First-principles data

Formula & System & Functional & Remark & Result \\
\hline
amorphous InGaZnO4 (a-InGaZnO4) & O vacancy (charge +1; the missing O was bonded to 3 In and 1 Ga; nearest metals In at 2.1 Å, In at 2.3 Å, Ga at 2.3 Å, In at 2.5 Å and Ga at 3.4 Å) & LAK on r²SCAN geometries & not checked against measurements; a learned potential made the glass; it may ionize in a larger cell; this form is never the stable one in HSE06 & second-moment width √M_2 of the full In, Ga and H ESR hyperfine envelope 174.0 mT; standard deviation of the full EPR spectrum due to In, Ga and H hyperfine splittings excluding the largest-contributing nucleus 105.2 mT; spin participation number divided by the number of atoms in the cell (N ≈ 170) 0.175 \\
amorphous indium gallium zinc oxide with an atomic ratio of In:Ga:Zn = 2:1:2 & interstitial H (charge 0; as H on metal; nearest metals Zn at 1.7 Å, Ga at 3.0 Å, Zn at 3.4 Å, In at 3.4 Å and In at 3.5 Å) & r2SCAN & not checked against measurements; a learned potential made the glass; the structure isn't a minimum in HSE06; this form is never the stable one in HSE06 & second-moment width √M_2 of the full In, Ga and H ESR hyperfine envelope 17.5 mT; standard deviation of the full EPR spectrum due to In, Ga and H hyperfine splittings excluding the largest-contributing nucleus 5.4 mT; spin participation number divided by the number of atoms in the cell (N ≈ 160) 0.036 \\
amorphous In-Ga-Zn oxide (In:Ga:Zn = 10:1:1) & O vacancy (charge +1; the missing O was bonded to 4 In; nearest metals In at 2.2 Å, In at 2.2 Å, In at 2.3 Å, In at 2.3 Å and In at 3.4 Å) & HSE06 on r²SCAN geometries & not checked against measurements; a learned potential made the glass; it may ionize in a larger cell; this form is never the stable one in HSE06 & second-moment width √M_2 of the full In, Ga and H ESR hyperfine envelope 175.9 mT; standard deviation of the full EPR spectrum due to In, Ga and H hyperfine splittings excluding the largest-contributing nucleus 62.9 mT; spin participation number divided by the number of atoms in the cell (N ≈ 180) 0.088 \\
amorphous gallium zinc oxide with an atomic Ga:Zn ratio of 1:1 & O vacancy (charge +1; the missing O was bonded to 4 Zn; nearest metals Zn at 1.9 Å, Zn at 1.9 Å, Zn at 2.1 Å, Zn at 2.8 Å and Ga at 3.3 Å) & LAK on r²SCAN geometries & not checked against measurements; a learned potential made the glass; this form is never the stable one in HSE06 & second-moment width √M_2 of the full In, Ga and H ESR hyperfine envelope 2.2 mT; standard deviation of the full EPR spectrum due to In, Ga and H hyperfine splittings excluding the largest-contributing nucleus 1.2 mT; spin participation number divided by the number of atoms in the cell (N ≈ 160) 0.055 \\
amorphous Ga2O3 (a-Ga2O3) & O vacancy holding one H (charge 0; with one electron trapped on metals) & r2SCAN & not checked against measurements; a learned potential made the glass; such forms are almost never the stable ones; some sites may ionize in a larger cell & site-averaged root-mean-square width of the overall ESR hyperfine envelope from In, Ga and H nuclei (23 sites) 109.4 mT; total In, Ga and H hyperfine broadening of the ESR signal (1σ), lowest of 23 sites 40.1 mT; maximum standard deviation of the full EPR spectrum due to In, Ga and H hyperfine coupling among 23 sites 181.7 mT; 1σ spread over 23 sites in the rms width of the full EPR spectrum due to In, Ga and H hyperfine splittings 40.1 mT \\
amorphous In-Ga-Zn oxide (In:Ga:Zn = 4:1:1) & O vacancy (charge +1; the missing O was bonded to 3 In and 1 Zn; nearest metals In at 2.0 Å, In at 2.3 Å, Zn at 2.4 Å, In at 2.4 Å and Zn at 3.2 Å) & LAK on r²SCAN geometries & not checked against measurements; a learned potential made the glass; it may ionize in a larger cell; this form is never the stable one in HSE06 & second-moment width √M_2 of the full In, Ga and H ESR hyperfine envelope 288.4 mT; standard deviation of the full EPR spectrum due to In, Ga and H hyperfine splittings excluding the largest-contributing nucleus 41.0 mT; spin participation number divided by the number of atoms in the cell (N ≈ 170) 0.056 \\
amorphous indium gallium oxide with an atomic In:Ga ratio of 1:2 & O vacancy (charge +1) & HSE06 on r²SCAN geometries & not checked against measurements; a learned potential made the glass; such forms are almost never the stable ones; some sites may ionize in a larger cell & site-averaged root-mean-square width of the overall ESR hyperfine envelope from In, Ga and H nuclei (25 sites) 182.3 mT; total In, Ga and H hyperfine broadening of the ESR signal (1σ), lowest of 25 sites 55.4 mT; maximum standard deviation of the full EPR spectrum due to In, Ga and H hyperfine coupling among 25 sites 670.2 mT; 1σ spread over 25 sites in the rms width of the full EPR spectrum due to In, Ga and H hyperfine splittings 154.1 mT \\
amorphous indium gallium zinc oxide with an atomic ratio of In:Ga:Zn = 1:1:2 & O vacancy (charge +1; the missing O was bonded to 1 Ga and 3 Zn; nearest metals Ga at 1.8 Å, Zn at 2.1 Å, Zn at 2.2 Å, Zn at 2.2 Å and In at 2.9 Å) & LAK on r²SCAN geometries & not checked against measurements; a learned potential made the glass; it may ionize in a larger cell; this form is never the stable one in HSE06 & second-moment width √M_2 of the full In, Ga and H ESR hyperfine envelope 40.0 mT; standard deviation of the full EPR spectrum due to In, Ga and H hyperfine splittings excluding the largest-contributing nucleus 11.3 mT; spin participation number divided by the number of atoms in the cell (N ≈ 160) 0.074 \\
amorphous indium gallium zinc oxide with an atomic ratio of In:Ga:Zn = 2:1:3 & interstitial H (charge 0; as H on metal; nearest metals Zn at 1.8 Å, Zn at 1.9 Å, Zn at 2.6 Å, Ga at 2.6 Å and Zn at 3.0 Å) & HSE06 on r²SCAN geometries & not checked against measurements; a learned potential made the glass; the structure isn't a minimum in HSE06; this form is never the stable one in HSE06 & second-moment width √M_2 of the full In, Ga and H ESR hyperfine envelope 18.1 mT; standard deviation of the full EPR spectrum due to In, Ga and H hyperfine splittings excluding the largest-contributing nucleus 3.1 mT; spin participation number divided by the number of atoms in the cell (N ≈ 160) 0.036 \\
amorphous indium gallium zinc oxide with an atomic ratio of In:Ga:Zn = 5:1:6 & O vacancy (charge +1; the missing O was bonded to 1 In, 1 Ga and 2 Zn; nearest metals Zn at 1.8 Å, Zn at 1.8 Å, In at 2.6 Å, Ga at 2.9 Å and Zn at 3.5 Å) & LAK on r²SCAN geometries & not checked against measurements; a learned potential made the glass; it may ionize in a larger cell; this form is never the stable one in HSE06 & second-moment width √M_2 of the full In, Ga and H ESR hyperfine envelope 13.0 mT; standard deviation of the full EPR spectrum due to In, Ga and H hyperfine splittings excluding the largest-contributing nucleus 10.6 mT; spin participation number divided by the number of atoms in the cell (N ≈ 160) 0.070 \\
amorphous indium gallium oxide with an atomic In:Ga ratio of 1:1 & O vacancy (charge +1; the missing O was bonded to 3 In; nearest metals In at 2.0 Å, In at 2.0 Å, In at 2.4 Å, Ga at 3.2 Å and In at 3.5 Å) & LAK on r²SCAN geometries & not checked against measurements; a learned potential made the glass; this form is never the stable one in HSE06 & second-moment width √M_2 of the full In, Ga and H ESR hyperfine envelope 242.3 mT; standard deviation of the full EPR spectrum due to In, Ga and H hyperfine splittings excluding the largest-contributing nucleus 136.5 mT; spin participation number divided by the number of atoms in the cell (N ≈ 180) 0.061 \\
amorphous In-Ga-Zn oxide (In:Ga:Zn = 3:2:1) & O vacancy holding two H (charge +1; as H2; the missing O was bonded to 2 In, 1 Ga and 1 Zn; nearest metals Ga at 2.0 Å, Zn at 2.6 Å, In at 2.8 Å, In at 3.1 Å and In at 3.6 Å) & LAK on r²SCAN geometries & not checked against measurements; a learned potential made the glass; it may ionize in a larger cell; this form is never the stable one in HSE06 & second-moment width √M_2 of the full In, Ga and H ESR hyperfine envelope 120.5 mT; standard deviation of the full EPR spectrum due to In, Ga and H hyperfine splittings excluding the largest-contributing nucleus 44.1 mT; spin participation number divided by the number of atoms in the cell (N ≈ 170) 0.025 \\
amorphous gallium zinc oxide with an atomic Ga:Zn ratio of 1:5 & O vacancy holding one H (charge 0; as H on metal; the missing O was bonded to 4 Zn; nearest metals Zn at 1.7 Å, Zn at 2.1 Å, Zn at 2.2 Å, Zn at 2.7 Å and Ga at 3.2 Å) & LAK on r²SCAN geometries & not checked against measurements; a learned potential made the glass; it may ionize in a larger cell; this form is never the stable one in HSE06 & second-moment width √M_2 of the full In, Ga and H ESR hyperfine envelope 2.8 mT; standard deviation of the full EPR spectrum due to In, Ga and H hyperfine splittings excluding the largest-contributing nucleus 1.6 mT; spin participation number divided by the number of atoms in the cell (N ≈ 150) 0.059 \\
amorphous indium zinc oxide with an atomic In:Zn ratio of 2:1 & O vacancy holding one H (charge 0; as H on metal; the missing O was bonded to 3 In; nearest metals In at 2.0 Å, In at 2.0 Å, In at 2.7 Å, In at 3.4 Å and In at 3.5 Å) & LAK on r²SCAN geometries & not checked against measurements; a learned potential made the glass; it may ionize in a larger cell; this form is never the stable one in HSE06 & second-moment width √M_2 of the full In, Ga and H ESR hyperfine envelope 268.1 mT; standard deviation of the full EPR spectrum due to In, Ga and H hyperfine splittings excluding the largest-contributing nucleus 63.3 mT; spin participation number divided by the number of atoms in the cell (N ≈ 170) 0.052 \\
amorphous indium gallium zinc oxide with an atomic ratio of In:Ga:Zn = 1:3:2 & O vacancy holding one H (charge 0; as H on metal; the missing O was bonded to 3 Ga; nearest metals Ga at 1.9 Å, Ga at 1.9 Å, Ga at 2.0 Å, Ga at 3.3 Å and Ga at 3.3 Å) & LAK on r²SCAN geometries & not checked against measurements; a learned potential made the glass; it may ionize in a larger cell; this form is never the stable one in HSE06 & second-moment width √M_2 of the full In, Ga and H ESR hyperfine envelope 155.5 mT; standard deviation of the full EPR spectrum due to In, Ga and H hyperfine splittings excluding the largest-contributing nucleus 28.6 mT; spin participation number divided by the number of atoms in the cell (N ≈ 170) 0.025 \\
amorphous gallium zinc oxide with an atomic Ga:Zn ratio of 1:2 & O vacancy (charge +1; the missing O was bonded to 1 Ga and 3 Zn; nearest metals Ga at 1.7 Å, Zn at 1.8 Å, Zn at 2.6 Å, Zn at 2.6 Å and Zn at 3.5 Å) & r2SCAN & not checked against measurements; a learned potential made the glass; this form is never the stable one in HSE06 & second-moment width √M_2 of the full In, Ga and H ESR hyperfine envelope 70.8 mT; standard deviation of the full EPR spectrum due to In, Ga and H hyperfine splittings excluding the largest-contributing nucleus 2.4 mT; spin participation number divided by the number of atoms in the cell (N ≈ 160) 0.043 \\
amorphous indium gallium zinc oxide with an atomic ratio of In:Ga:Zn = 3:1:2 & O vacancy (charge +1; the missing O was bonded to 2 In, 1 Ga and 1 Zn; nearest metals In at 1.7 Å, In at 1.9 Å, Ga at 2.2 Å, Zn at 3.0 Å and Ga at 3.4 Å) & LAK on r²SCAN geometries & not checked against measurements; a learned potential made the glass; it may ionize in a larger cell; this form is never the stable one in HSE06 & second-moment width √M_2 of the full In, Ga and H ESR hyperfine envelope 328.0 mT; standard deviation of the full EPR spectrum due to In, Ga and H hyperfine splittings excluding the largest-contributing nucleus 95.0 mT; spin participation number divided by the number of atoms in the cell (N ≈ 170) 0.052 \\
amorphous indium gallium zinc oxide with an atomic ratio of In:Ga:Zn = 1:1:4 & O vacancy (charge +1; the missing O was bonded to 1 In, 1 Ga and 2 Zn; nearest metals Ga at 1.8 Å, Zn at 2.2 Å, In at 2.5 Å, Zn at 2.6 Å and Zn at 3.2 Å) & LAK on r²SCAN geometries & not checked against measurements; a learned potential made the glass; this form is never the stable one in HSE06 & second-moment width √M_2 of the full In, Ga and H ESR hyperfine envelope 68.5 mT; standard deviation of the full EPR spectrum due to In, Ga and H hyperfine splittings excluding the largest-contributing nucleus 5.7 mT; spin participation number divided by the number of atoms in the cell (N ≈ 160) 0.052 \\
amorphous indium gallium zinc oxide with an atomic ratio of In:Ga:Zn = 5:1:3 & O vacancy holding one H (charge 0; as H on metal; the missing O was bonded to 2 In, 1 Ga and 1 Zn; nearest metals Ga at 2.0 Å, In at 2.1 Å, In at 2.2 Å, Zn at 2.4 Å and In at 3.4 Å) & LAK on r²SCAN geometries & not checked against measurements; a learned potential made the glass; this form is never the stable one in HSE06 & second-moment width √M_2 of the full In, Ga and H ESR hyperfine envelope 575.4 mT; standard deviation of the full EPR spectrum due to In, Ga and H hyperfine splittings excluding the largest-contributing nucleus 7.3 mT; spin participation number divided by the number of atoms in the cell (N ≈ 170) 0.035 \\
amorphous indium zinc oxide with an atomic In:Zn ratio of 1:2 & O vacancy (charge +1; the missing O was bonded to 2 In and 1 Zn; nearest metals Zn at 1.7 Å, In at 1.8 Å, In at 2.3 Å, In at 3.3 Å and Zn at 3.6 Å) & HSE06 on r²SCAN geometries & not checked against measurements; a learned potential made the glass; this form is never the stable one in HSE06 & second-moment width √M_2 of the full In, Ga and H ESR hyperfine envelope 247.9 mT; standard deviation of the full EPR spectrum due to In, Ga and H hyperfine splittings excluding the largest-contributing nucleus 6.8 mT; spin participation number divided by the number of atoms in the cell (N ≈ 160) 0.056 \\
amorphous In-Zn oxide (In:Zn = 1:1) & O vacancy (charge +1; the missing O was bonded to 4 In; nearest metals In at 1.9 Å, In at 2.2 Å, In at 2.7 Å, In at 2.7 Å and Zn at 3.1 Å) & HSE06 on r²SCAN geometries & not checked against measurements; a learned potential made the glass; it may ionize in a larger cell; this form is never the stable one in HSE06 & second-moment width √M_2 of the full In, Ga and H ESR hyperfine envelope 411.1 mT; standard deviation of the full EPR spectrum due to In, Ga and H hyperfine splittings excluding the largest-contributing nucleus 51.3 mT; spin participation number divided by the number of atoms in the cell (N ≈ 160) 0.050 \\
amorphous indium zinc oxide with an atomic In:Zn ratio of 1:3 & O vacancy holding two H (charge +1; as two H on metals; the missing O was bonded to 1 In and 3 Zn; nearest metals In at 1.9 Å, Zn at 2.1 Å, Zn at 2.2 Å, Zn at 2.4 Å and In at 3.3 Å) & LAK on r²SCAN geometries & not checked against measurements; a learned potential made the glass; the structure isn't a minimum in HSE06; this form is never the stable one in HSE06 & second-moment width √M_2 of the full In, Ga and H ESR hyperfine envelope 12.0 mT; standard deviation of the full EPR spectrum due to In, Ga and H hyperfine splittings excluding the largest-contributing nucleus 3.2 mT; spin participation number divided by the number of atoms in the cell (N ≈ 150) 0.048 \\
amorphous In-Ga-Zn oxide (In:Ga:Zn = 1:3:6) & interstitial H (charge 0; as H on metal; nearest metals Zn at 1.7 Å, Zn at 1.7 Å, Zn at 2.6 Å, Zn at 3.3 Å and Ga at 3.4 Å) & r2SCAN & not checked against measurements; a learned potential made the glass; the structure isn't a minimum in HSE06; this form is never the stable one in HSE06 & second-moment width √M_2 of the full In, Ga and H ESR hyperfine envelope 6.3 mT; standard deviation of the full EPR spectrum due to In, Ga and H hyperfine splittings excluding the largest-contributing nucleus 3.2 mT; spin participation number divided by the number of atoms in the cell (N ≈ 150) 0.053 \\